First-principles data

DD-PBE0 on HSE06 geometries gives the complex formed by a La-for-Zr substitution and a H interstitial defect in m-ZrO2 (charge +1, spin 1/2, about C1 symmetry, nucleus: La with 7 O at 2.29 to 2.45 Å and 1 H at 2.86 Å, part of the defect, 2.35 Å from the atom with the most spin) (remark: a lower, rearranged state exists; the isotropic part lacks core polarization) an A_iso(¹³⁹La) of 119 MHz and a b(¹³⁹La) (A∥ = a_iso + 2b) of 40.6 MHz.
r2SCAN on HSE06 geometries gives the complex formed by a C-for-Al substitution and a La-for-Al substitution in α-Al2O3 (space group R-3c, rhombohedral) (charge -2, spin 1/2, about C1 symmetry, nucleus: La with 10 O at 2.13 to 3.09 Å and 1 C at 2.78 Å, part of the defect, 2.78 Å from the atom with the most spin) (remark: the isotropic part lacks core polarization) an A_iso(¹³⁹La) of -6.71 MHz and a b(¹³⁹La) (A∥ = a_iso + 2b) of 1.85 MHz.